| Formula | Space group | Method | Remark | Alloy formation enthalpy from the C2/m parent compounds InAlS₂ and InAlSe₂ [meV atom⁻¹] |
|---|---|---|---|---|
| ordered In₀.₅Al₀.₅Se₀.₅S₀.₅ | Cm, no. 8 | LDA | doubtful: it includes the strain energy of another functional's geometry | 5.946 |